Calculated properties

compound & symmetry & system & functional & remark & defect formation energy [eV] \\
\hline
monoclinic Zn$_{2}$SSe & Cm, #8 & neutral $\mathrm{Se_{S}}$ (site 2 of 4), 32-atom supercell, elemental reference states & r2SCAN meta-GGA & - & 0.28 \\
cubic VAl$_{12}$ & Im$\bar{3}$, #204 & neutral $\mathrm{Al_{i}}$, 52-atom supercell, Al-rich conditions & HSE06 hybrid DFT & doubtful: it includes the strain energy of another functional's geometry & 1.72 \\
orthorhombic Ni$_{4}$AlGe & Pmc2$_{1}$, #26 & neutral $\mathrm{Al_{Ge}}$, 24-atom supercell, elemental reference states & r2SCAN meta-GGA & - & -0.65 \\
trigonal V$_{2}$CS$_{2}$ & P$\bar{3}$m1, #164 & neutral $\mathrm{v_{C}}$, 35-atom supercell, elemental reference states & TM & doubtful: it includes the strain energy of another functional's geometry & 1.69 \\
rhombohedral MgZr$_{2}$N & R3m, #160 & neutral $\mathrm{V_{N}}$, 28-atom supercell, elemental reference states & HSE06 hybrid DFT & doubtful: it includes the strain energy of another functional's geometry & 4.15 \\
tetragonal Ba$_{3}$Pd$_{4}$Au$_{4}$ & I$\bar{4}$2m, #121 & neutral $\mathrm{N_{i}}$, 33-atom supercell, elemental reference states & SevenNet-l3i5 (machine-learned potential) & - & 0.96 \\
Ti3Pd2Al2 & R-3m & neutral Ti vacancy (next to 6 Al, 6 Pd and 2 Ti), 28-atom cell, from the pure elements & r2SCAN meta-GGA & - & 1.56 \\
orthorhombic PdAg$_{3}$ & Pmmn, #59 & neutral $\mathrm{Pd_{Ag}}$ (site 2 of 2), 32-atom supercell, Pd-rich conditions & r2SCAN+rVV10 & doubtful: it includes the strain energy of another functional's geometry & -0.09 \\